First-principles data

FeCo2Pd2Pt in #8
functional: SevenNet-l3i5 (machine-learned potential)
remark: doubtful: the cell and its end members may not have kept one structure
energy of mixing from FeCo2Pd3 and FeCo2Pt3 in the P3m1 structure: -19.93 meV/atom